Computed values

We ran r2SCAN on Pt2TaTi [P4/mmm, no. 123] and found that its 3d orbital population per Ti atom (occupied states) is 2.9, its Ti 3d-band center vs. EF (occupied states) is -2.10 eV, its 5d orbital population per Ta atom (occupied states) is 4.0, its Ta 5d-band center vs. EF (occupied states) is -2.81 eV, its 5d orbital population per Pt atom (occupied states) is 8.8 and its Pt 5d-band center vs. EF (occupied states) is -4.30 eV.
When Nb3GaSi [Cmmm] is calculated with r2SCAN (remark: metallic, and in good metals electrons carry most of the heat), the B/G ratio is 1.65, the vl is 6.71 km s⁻¹, the transverse wave speed cT is 3.89 km s⁻¹, the Debye velocity is 4.31 km s⁻¹, the T_Debye is 506 K and the minimum lattice thermal conductivity κ_min is 1.3 W m⁻¹ K⁻¹.
When K2CuCl4·2H2O [P42/mnm] is calculated with HSE06, the largest absolute integrated magnetization in any Cu atomic sphere is 0.74 μ_B.
We ran r2SCAN+rVV10 on C15H12FN3O [P21, no. 4] and found that its cell volume per atom is 9.4 Å^3/atom.
We ran r2SCAN on In16Co3La4 [P4/mmm, no. 123] and found that its average Bader volume of La is 23.4 Å³, its average Bader volume of Co is 16.5 Å³ and its average Bader volume of In is 25.4 Å³.
When CoTa4As [I422, no. 97] is calculated with r2SCAN, the density of states at the Fermi level with spin-orbit coupling is 0.32 per eV per atom.
When AlCo3Sc2 [P63/mmc, no. 194] is calculated with r2SCAN+SOC, the magnetic polarization J (spin only) is 0.48 T.
We ran r2SCAN+rVV10 on LiRhI4O12 [P-1, no. 2] and found that its ΔE_hull is 0.0 meV atom⁻¹, its cohesive energy (E_coh) is 3.26 eV atom⁻¹, its density ρ is 5.36 g/cm^3 and its formation energy with SOC is -0.610 eV atom⁻¹.
When PtRh2Ti3 [P4/mmm, no. 123] is calculated with r2SCAN, the Drude plasma energy ħΩ_p is 4.11 eV, the rms electron group velocity at EF is 3.24 ×10⁵ m/s, the ρ0 × λ is 10.5 ×10⁻¹⁶ Ω m², the ħω_p,min is 4.06 eV, the maximum plasma energy ħω_p is 4.19 eV and the ρλ product along the best axis is 10.5 ×10⁻¹⁶ Ω m².
We ran r2SCAN+rVV10 on NiTaTe2 [Pmna, no. 53] and found that its Drude plasma energy ħΩ_p is 1.98 eV, its rms electron group velocity at EF is 2.90 ×10⁵ m/s, its ρ0 × λ is 38.9 ×10⁻¹⁶ Ω m², its ħω_p,min is 1.13 eV, its maximum plasma energy ħω_p is 2.96 eV and its ρλ product along the best axis is 18.6 ×10⁻¹⁶ Ω m².
We ran r2SCAN on In2MgCa [P4/mmm, no. 123] and found that its reflectance at a wavelength of 450 nm is 60 %, its reflectance at a wavelength of 550 nm is 58 %, its reflectance at a wavelength of 633 nm is 75 % and its reflectance at a wavelength of 650 nm is 76 %.
When C9H10AsNO4 [P-1, no. 2] is calculated with r2SCAN+rVV10, the pressure coefficient of the band gap dE_g/dP is -31.2 meV/GPa, the calculated band gap volume deformation potential is 0.42 eV, the calculated direct-gap volume deformation potential aV is 0.49 eV and the bulk modulus (K) is 13.4 GPa.
We ran HSE06 on antiperovskite Li3HTe and found that its calculated minimum vertical gap between the valence and conduction bands is 4.54 eV, its calculated E_gap with SO coupling is 3.62 eV and its calculated minimum direct band gap with spin-orbit coupling is 4.54 eV.
We ran r2SCAN+SOC on Pb5BaS6 [C2/m, no. 12] and found that its SOC-corrected r2SCAN band gap is 0.85 eV.
We ran r2SCAN+U+rVV10 on AuMnK2Br6 [I4/m, no. 87] and found that its 300 K effective density of valence-band states NV is 3.8e+19 cm^-3, its energy separation to the next valence band of the same spin is 0.93 eV and its splitting between the highest spin-up and highest spin-down valence states is 0.16 eV.
We ran r2SCAN+rVV10 on Pa2CsCl8 [P-1, no. 2] and found that its mh* (6° from b) is 25 mₑ.
When Sn4TeS3 [Pmn21] is calculated with r2SCAN+rVV10, the ΔE_hull is 88 meV atom⁻¹, the cohesive energy (E_coh) is 3.57 eV atom⁻¹, the density ρ is 5.18 g/cm^3 and the formation energy with SOC is -0.363 eV atom⁻¹.
We ran r2SCAN on Sr3RaF8 [Pm-3m, no. 221] and found that its pressure coefficient of the band gap dE_g/dP is 40.9 meV/GPa, its calculated band gap volume deformation potential is -2.78 eV, its calculated direct-gap volume deformation potential aV is -4.02 eV and its bulk modulus (K) is 68.1 GPa.
When Pd3Cu3Au2 [Pmmm] is calculated with r2SCAN, the volume-normalized absorption cross section of a small nanosphere in water (400–700 nm) is 21 μm²/μm³ and the volume-normalized absorption cross section of a small nanosphere in water (700–1350 nm) is 5.0 μm²/μm³.
We ran r2SCAN on PuCu2Na2Se4 [C2/m, no. 12] and found that its Cu 3d PDOS at EF (states/eV/Cu atom) is 0.26, its Pu 6d PDOS at EF (states/eV/Pu atom) is 0.045, its Pu 5f PDOS at EF (states/eV/Pu atom) is 2.59 and its Se 4p PDOS at EF (states/eV/Se atom) is 0.21.
When AlHfSc [I4mm, no. 107] is calculated with r2SCAN, the 3d orbital population per Sc atom (occupied states) is 1.9, the Sc 3d-band center vs. EF (occupied states) is -1.38 eV, the 5d orbital population per Hf atom (occupied states) is 3.1, the Hf 5d-band center vs. EF (occupied states) is -1.66 eV, the 3p orbital population per Al atom (occupied states) is 2.4 and the Al 3p-band center vs. EF (occupied states) is -2.75 eV.
When GaAg3Br2F6 [C2/m, no. 12] is calculated with r2SCAN, the magnitude of e²qQ/h at the Br site is 215 MHz and the highest pure quadrupole resonance frequency of bromine is 113 MHz.
We ran r2SCAN on CsAsTeO6 [P312, no. 149] and found that its principal EFG component Vzz at the Cs site is -17.2 ×10²¹ V/m², its (Vxx − Vyy)/Vzz at the Cs site is 0.00, its magnitude of e²qQ/h at the Cs site is 1.43 MHz, its highest pure quadrupole resonance frequency of cesium is 0.306 MHz, its principal EFG component Vzz at the As site is 1.00 ×10²¹ V/m² and its (Vxx − Vyy)/Vzz at the As site is 0.00.
We ran r2SCAN on Ca2Ni3Al9 [C2/c] and found that its cell volume per atom is 15.8 Å^3/atom.